DFT results

monoclinic Hf2TiGeO8 (P2, monoclinic); PBE+U; energy of mixing from HfTiO4 and HfGeO4 in the P2/c structure: -3.755 meV/atom